MACE-MPA-0 (machine-learned potential) predicts that CuZn4O5 (space group Imm2) has a VRH shear modulus G of 31.16 GPa, an E_VRH of 86.19 GPa, a Hill-averaged Poisson ratio of 0.383, a polycrystalline longitudinal elastic wave velocity v_l of 5.495 km/s, a polycrystalline transverse sound velocity of 2.393 km/s and a Debye temperature from elastic constants of 348.0 K.
SevenNet-0 (machine-learned potential) predicts that Ti2RuIrO8 (space group Cmm2) has a VRH shear modulus G of 64.98 GPa and an E_VRH of 177.6 GPa.